Simulation summary

Al(CH3)I2(ads) on Cu(111) was studied in RPBE//rev-vdW-DF2 (remark: the same calculation in rev-vdW-DF2 missed its lab check), where its binding energy to the surface (negative if bound) equals -0.86 eV and its ΔEf [Al(s), CH4(g), HI(g), H2(g) reference] equals -2.10 eV.
Within HSE, F on C's site next to N on C's site in 4H-SiC (P63mc) (4H polytype, charge +1, spin 1/2, on the hexagonal site of C and the quasi-cubic site of C, about C1 symmetry, nucleus: Si with 3 C at 1.87 to 1.98 Å, 3.21 Å from the atom with the most spin) (remark: this charge is never the stable one; rough, as it's sensitive to the k-mesh; the isotropic part lacks core polarization) is found to have a weakest principal silicon-29 hyperfine coupling of -105 MHz, a ²⁹Si hyperfine parameter A2 (principal values ordered by magnitude) of -108 MHz and a largest-magnitude principal value of the ²⁹Si hyperfine tensor of -138 MHz.
Within GGA-PBEsol, wurtzite Al0.75Sc0.25N containing 16.7 at.% yttrium relative to total cations ((0001)-oriented film at -1% biaxial strain, single Al28Sc12Y8N48 special quasirandom structure) (remark: the same calculation in HSE06 missed its lab check) is found to have a computed electronic band gap (counting any defect levels) of 2.9 eV.
The reaction OH(surface) + 1/2 Br2(g) → Br(surface) + 1/2 O2(g) + 1/2 H2(g) on Br-substituted, OH-terminated amorphous Al2O3 (rearranged, 0.9 OH nm⁻² replaced) (lateral cell area of 1.11 nm²) was studied in rev-vdW-DF2//r2SCAN+rVV10 (remark: not checked against measurements; one patch of a glass that a learned potential made), where its coverage-averaged reaction energy, 0 → this coverage equals 1.67 eV.
polar orthorhombic (Pca21) Hf0.5Zr0.5O2 with Ge on 3.12% of the cation sites (at zero stress, single quasirandom Zr16Hf15GeO64 supercell without domain walls, tensor axes: 1 long axis, 3 along P (P = 0 in fluorite)) was studied in GGA-PBEsol (remark: not checked against measurements), where its piezoelectric strain constant d33 equals -2.2 pm/V, its piezoelectric strain constant d31 equals -3.5 pm/V, its piezoelectric strain constant d32 equals -2.3 pm/V, its piezoelectric strain constant d15 equals -3.7 pm/V, its piezoelectric strain constant d24 equals 9.5 pm/V and its effective piezoelectric coefficient d33,f of a clamped film along c equals -4.02 pm/V.
An O atom (bonded to 2 In and 1 Ga; to 2 In, 1 Ga and 1 Zn without the defect; 3.76 Å from the defect) at interstitial H (charge -1; as a hydroxyl; nearest metals Ga at 2.4 Å, Zn at 2.6 Å, In at 2.7 Å, In at 2.7 Å and Zn at 3.0 Å) in a-In–Ga–Zn–O with cation ratio In:Ga:Zn = 1:3:6 was studied in r²SCAN (remark: such values missed their lab check; a learned potential made the glass; metals trap two of the electrons, and in HSE06 such forms are almost never as stable as charge +1), where its NQCC C_Q for ¹⁷O equals 5.22 MHz and its EFG asymmetry parameter η equals 0.27.
the aqueous cleavage of the Si-C bond of Si(OH)3-CH2SiH3 (a cluster model of SiC or SiCO) by acid hydrolysis with H3O⁺ (1 further explicit water, etchant at 1 mol/L, an alternative to the lowest path found, direct path with no adduct) was studied in r2SCAN-D4/SMD//B3LYP-D4 (remark: this method missed its lab check; with so few waters the separated reactants lie too high, so the etchant seems too reactive), where its Gibbs free energy of activation ΔG‡ at 25 °C for the greatest climb from the reactants or any previously reached minimum equals 139.7 kJ mol⁻¹.
Within a collision-limit estimate on PBE0-D3(BJ), the gas-phase reaction Hf(MeCp)2Me(OMe) → Hf(MeCp)2(OMe) + Me (remark: not checked against measurements) is found to have a log10 of an upper bound on the high-pressure rate constant in s⁻¹ at 200 °C of -10.3, a log10 of an upper bound on the high-pressure rate constant in s⁻¹ at 300 °C of -5.3 and a log10 of an upper bound on the high-pressure rate constant in s⁻¹ at 400 °C of -1.8.
Within r2SCAN on r2SCAN+rVV10 geometries, a free-standing (010) film of 6 cation layers cut from monoclinic (P21/c) Hf0.5Zr0.5O2 (Hf and Zr in alternate planes, with 1 H2O taken up on each face per 27 Å² cell) (remark: not checked against measurements; sensitive to the arrangement of H) is found to have an absolute vacuum-level difference between the two surfaces of 0.23 eV.
Within r²SCAN, a Ga atom (bonded to 4 O; 2.70 Å from the defect) at interstitial H (charge -1; as H on metal; nearest metals In at 1.8 Å, Ga at 2.7 Å, Ga at 2.7 Å, Zn at 2.8 Å and Zn at 2.9 Å) in a-In–Ga–Zn–O with cation ratio In:Ga:Zn = 1:3:2 (remark: such values missed their lab check; a learned potential made the glass; usually not the lowest form at this charge) is found to have a gallium-71 quadrupolar coupling C_Q of -12.5 MHz and an EFG asymmetry parameter η of 0.46.
Scandium at a substitutional site in diamond cubic silicon (Fd-3m) (total spin moment of 0 μB in the +1 charge state and 1 μB in the 0 charge state, with a metastable structure in the 0 charge state) was studied in DD-r2SCAN (remark: it has rearranged away from the named sites), where its transition level ε(0/+1) measured from the VBM equals 0.37 eV and its donor ionization energy (0/+1) equals 0.77 eV.
the Cu-for-Sc substitution at the Σ11 (113) symmetric [1-10] tilt GB in Al3Sc (L1_2) (A = 1.11 nm² per solute) was studied in GGA-PBEsol (remark: not checked against measurements), where its solute binding energy at the most stable site relative to a substitutional site in bulk Al3Sc, negative if bound equals -1.00 eV.
The reaction [C4H9S]* + AlMe3 → Me* + [C4H9S]AlMe2 (AlMe3 = trimethylaluminium) at a full inhibitor layer of butanethiol (bound by BuSH → C4H9S* + ½ H2; 5.7 per nm²) on bare Ru(0001) (1.57 nm² cell, gas at 10 Pa) was studied in transition-state theory on optB88-vdW//r2SCAN+rVV10 (remark: not checked against measurements; from a constrained structure, not a true saddle; the top may be a constrained point on the way into the layer; with estimated vibrations), where its Arrhenius Ea of the reaction from the adsorbed state at 250 °C equals 2.13 eV, its log10 of the rate constant from the adsorbed state in s⁻¹ at 250 °C equals -8.4, its base-10 logarithm of the reverse rate coefficient in s⁻¹ at 250 °C equals 10.4 and its decadic logarithm of the reaction probability per incident molecule at 250 °C equals -20.5.
the reaction BHBr2* → BHBr* + Br* on Mo(111) was studied in rev-vdW-DF2 (remark: a reactant or product has no intact minimum; further bonds break past the saddle), where its Br-B bond length in the transition state (breaking bond) equals 2.45 angstrom, its imaginary frequency of the transition state (magnitude, rigid slab) equals 187 cm-1, its net charge on the adsorbate at the saddle point (Bader partitioning) equals -1.00 e and its ZPE correction to Ea,fwd equals -0.02 eV.
Within r2SCAN+rVV10, 1T-HfS2 monolayer, free-standing, with one top-side S point vacancy and one Au atom (at the highest point of the minimum-energy path through the sheet) (remark: the spin state depends on the k-mesh) is found to have an atomic moment of gold by Hirshfeld analysis of 0.04 μ_B and a M_tot of 1 μ_B.
a Ge vacancy near the interface of pseudomorphic Si0.75Ge0.25 on Si(001) (2.1 Å into the Si0.75Ge0.25 from interface 1, at a site bonded to 4 Si) was studied in TASK (remark: one site in one model; shallow levels aren't counted; a nearby site is lower; a lower state of another sort isn't counted), where its energetically favoured charge state with EF at the top of the Si0.75Ge0.25 valence band equals 0.00 e and its q (EF at Si0.75Ge0.25 CBM) equals -2 e.
Within HSE06 + a hydrogenic model with r2SCAN's band mass, a sodium interstitial in 3R-molybdenum disulfide (R3m) (remark: a lower state may be missing; this method missed its lab check) is found to have a transition level ε(0/+1) measured from the VBM of 1.26 eV and a donor ionization energy (0/+1) of 0.08 eV.
Within r²SCAN, a vacancy of O next to a vacancy of O in HfO2 (Pca21) (in its lowest form at each charge) (remark: the pair may not be bound; a doubtful electronic state; not checked against measurements) is found to have a transition level ε(+1/+2) measured from the VBM of 2.94 eV, a pressure coefficient of the (+2/+1) charge transition level with respect to the valence band edge of -12 meV/GPa and a linear pressure coefficient of E_CBM − ε(+2/+1) of 24 meV/GPa.
the gas-phase dissociative ionization e⁻ + SiCl2(NMe3) → SiCl(NMe3) + Cl⁺ + 2 e⁻ was studied in CCSD(T)//ωB97X-D3(BJ) (remark: not checked against measurements), where its 0 K thermochemical threshold energy equals 17.32 eV.
Within r2SCAN ΔSCF on r2SCAN+rVV10 geometries, a C atom (bonded to 3 H and C) of intact adsorbed EtOH on amorphous SiO2 after drying, with 1.4 free OH/nm² and exposed, strained Si centers (coverage = 0.69/nm2) (remark: its lab check passed, but had no case like this; one small patch, and a learned potential made the glass; the surface is metastable, as it has a lower form) is found to have a C 1s BE (vs. E_vac of the adsorbate-free surface, one-point calibration to experiment) of 291.43 eV.
An O atom (bonded to 2 In and 1 Ga at 1.83 to 2.11 Å) in a-In–Ga–Zn–O with cation ratio In:Ga:Zn = 3:1:2 (quenched sample no. 5, free of defects) was studied in HSE06 on r2SCAN geometries (remark: such values missed their lab check; a learned potential made the glass), where its NQCC C_Q for ¹⁷O equals 4.87 MHz.
Within BEEF-vdW on rescaled rev-vdW-DF2 geometries, the Ir_Ti defect 4.7 Å beneath the Si-terminated (111) surface of C54-TiSi2 (lattice parameters a < b < c) (remark: the same calculation in rev-vdW-DF2 missed its lab check on pure metals; the clean surface is partly reconstructed) is found to have a formation energy of substitutional Ir on the Ti site (referenced to the elemental solids) of 0.92 eV.
Within LAK on r2SCAN+rVV10 geometries, 2H-MoS2 (P63/mmc) with V on 2% of the Mo sites (3.7×10²⁰ cm⁻³) (bulk layered crystal, periodic array of neutral dopants, at the undoped r2SCAN+rVV10 lattice, no spin-orbit coupling) (remark: not checked against measurements) is found to have a hole Fermi energy measured down from the top of the valence band of 0.221 eV and an E_CBM − EF of 1.269 eV.
A recoil event initiated on the nitrogen sublattice of silicon nitride (Si3N4) (β-Si3N4 structure, PKA off the threefold axes with 3 Si neighbors, 182-atom supercell, 0 K, recoil away from one neighbor at ~3° to that bond axis, 54° from the direction to a bonded neighbor, 93° from the c axis, impact parameter 0.2 Å with the N atom 4.2 Å ahead) was studied in r2SCAN molecular dynamics (remark: not checked against measurements; from the kinematics of one head-on collision with a free atom), where its minimum xenon ion kinetic energy to reach the recoil threshold for any stable defect equals 56.5 eV and its electron beam energy threshold for any lasting displacement damage equals 113 keV.
Within transition-state theory on CCSD(T)//PBE0-D3(BJ) with Lindemann falloff, the gas-phase reaction CH3N(CH3)CH2CHNCH3 → HN(CH3)2 + CH2CHNCH2 (remark: the same calculation in ωB97M-V missed its lab check on main-group rates) is found to have a log10 of the rate coefficient in s⁻¹ at 300 °C with N2 as bath gas at 100 Pa of -15.7.
Within LAK on r2SCAN geometries, an O atom (neighbours Ga at 1.87 Å (which has 4 O), Ga at 1.88 Å (5 O), Ga at 1.92 Å (3 O); 2.99 Å from the defect) at an O vacancy (charge +1; the missing O was bonded to 3 Ga; nearest metals Ga at 1.7 Å, Ga at 2.0 Å, Ga at 2.3 Å, Ga at 3.1 Å and Ga at 3.2 Å) in Ga2O3 in the amorphous state (remark: a learned potential made the glass; this form is never the stable one in HSE06) is found to have an integrated s spin density within the atom's PAW sphere of 0.007 electrons and a l = 1 projected spin population in the atom's PAW augmentation sphere of 0.063 electrons.
the gas-phase reaction MgCpEt → MgCp + Et was studied in a collision-limit estimate on PBE0-D3(BJ) (remark: not checked against measurements), where its log10 of an upper bound on the high-pressure rate constant in s⁻¹ at 200 °C equals -6.4, its log10 of an upper bound on the high-pressure rate constant in s⁻¹ at 300 °C equals -2.1 and its log10 of an upper bound on the high-pressure rate constant in s⁻¹ at 400 °C equals 1.0.
Within DFT-LDA, a periodically repeated stack of (100)-oriented TiO2 and ZrO2 layers on a common anatase lattice (1 and 1 cation planes in turn, stress-free, space group P21/m, the ideal anatase cell's axes, single domain at 0 K and fixed strain) (remark: the same calculation in r2SCAN+rVV10 missed its lab check) is found to have a secant permittivity along the layer normal between ±1 MV/cm of 25.2, an out-of-plane ΔP at E = 1 MV/cm of 2.14 μC/cm² and an energy stored per unit volume at 1 MV/cm along the layer normal of 1.07 J/cm³.
An O atom (bonded to 1 In, 1 Ga and 1 Zn; 2.85 Å from the defect) at an O vacancy holding one H (charge +1; as H on metal; the missing O was bonded to 1 In, 1 Ga and 2 Zn; nearest metals Ga at 1.9 Å, Zn at 2.4 Å, Zn at 2.5 Å, In at 2.8 Å and Ga at 3.3 Å) in a-InGaZnO4 model prepared by cooling at 270 K/ps was studied in r²SCAN (remark: such values missed their lab check; a learned potential made the glass), where its NQCC C_Q for ¹⁷O equals 5.11 MHz and its EFG asymmetry parameter η equals 0.59.
Within GGA-PBEsol, the band of the N-H stretch of weakly hydrogen-bonded NH bonded to three Al (one mode per cell) at the reacting site before the step N-H* + MoO2Cl2 → N-MoO2Cl* + HCl on AlN(10-10), with one NH2 on each top Al and one H on each top N (0.9 nm² cell) (remark: not checked against measurements) is found to have an IIR per cell (E ⊥ surface) of 23 km/mol.
Within GGA-PBEsol, anion-substituted WZ Zn0.67Mg0.33O ([Se] = 2.08% of anions) (zero stress, one Zn32Mg16O47Se special quasirandom structure (SQS)) (remark: not checked against measurements) is found to have a lattice constant a of 3.260 angstrom and a unit-cell dimension along the c axis of 5.199 angstrom.
Within PW6B95-D3(BJ)//ωB97X-D3(BJ), the product complex of the gas-phase ligand exchange MoOF4 + SiH2Cl2 → MoOClF3 + SiH2ClF (singlet) (remark: not checked against measurements) is found to have a H_rel (298 K, separated reactants as zero) of -58.8 kJ mol⁻¹.